According to LDA, Hg2SSe (R-3m) (same cell size and shape as Pb2SSe) has a D(E) averaged from about 0.2 eV below to about 0.2 eV above EF of 0.675 states/eV per atom and a mean Fermi speed of 3.981 10⁵ m/s. According to PBE, MnHgSSe (P3m1) (same cell size and shape as HgZnSSe) (remark: doubtful) has a D(E) averaged from about 0.2 eV below to about 0.2 eV above EF of 0.061 states/eV per atom and a spin polarisation of the electronic states near the Fermi level of 22.87 %.